Calculated properties

When MgInCu3Ag (space group R3m) is calculated with hybrid DFT (HSE06), the density of states N(E) averaged over approximately EF ± 0.2 eV is 0.381 states/eV per atom.
We ran PBE0-1/3 on PbSnMg₂S₂Se₂ (space group Cm) (ε_[001] = -2%, uniaxial) and found that its calculated minimum vertical band gap is 2.957 eV.
We ran r2SCAN+D3(BJ) on RbBa2TaO5 (space group Immm) and found that its static εr is 30.2.
When cadmium mercury zinc sulfide (Cd₂HgZn₃S₆) (space group P3m1) is calculated with Stillinger-Weber (force field), the lowest ω_opt(Γ) (< 0 if imaginary) is 34.68 1/cm.
We ran DFT-PBEsol on intermetallic Cu₂Al (space group I4/mmm) (keeping the Au₂Al lattice) and found that its calculated E_gap is 0.00 eV.
When ZnV2O6 (space group C2) (-0.75% biaxial strain in the (100) plane) is calculated with PBEsol+DMFT, the max. long-lived d moment (PM state) is 0.053 Bohr magnetons and the largest instantaneous d-electron local moment is 1.467 Bohr magnetons.
We ran LDA+U on silver copper fluoride (AgCuF₆) (space group P312) (sheared by +1.2% between the [11-20] and [1-100] axes) (remark: doubtful: a missing or small moment may come from starting with too little spin, or none) and found that its calculated E_gap is 0.00 eV.
When Pt₄Si₃Ge (space group Pm) (ε_[001] = -3%, uniaxial) is calculated with r2SCAN+rVV10, the density of states N(E) averaged over approximately EF ± 0.2 eV is 0.219 states/eV per atom, the energy difference ΔE with respect to the unstrained lattice is 8.492 meV per atom and the uniaxial normal stress (compression negative) is -5.911 GPa.
We ran DFT (LDA) on Sn4PN7 (space group R3) and found that its calculated E_gap is 0.50 eV.
When wurtzite ZnTe (space group P63mc) is calculated with DFT (r2SCAN), the ρ is 5.606 g cm⁻³, the mean distance to the closest neighbouring atom is 2.647 angstrom, the cell parameter a is 4.313 angstrom, the c is 7.095 angstrom and the minimum nearest-neighbour distance for Zn is 2.647 angstrom. In experiments on it, a = 4.31, c = 7.09 Å (wurtzite, 298 K). In experiments on ZnTe (zincblende, F-43m), the density is 5.636 g/cm³.
We ran vdW-DF3-opt2 on magnesium zinc hafnium oxide (MgZnHfO₄) (space group Cm) and found that its calculated E_gap is 3.04 eV.
When Ge₂SSeTe₂ (space group Pm) is calculated with rVV10, the density of states N(E) averaged over approximately EF ± 0.2 eV is 0.092 states/eV per atom, the Hill shear modulus is 14.71 GPa, the Young's modulus (Voigt–Reuss–Hill average) is 35.90 GPa and the Poisson's ratio (Voigt–Reuss–Hill average) is 0.220.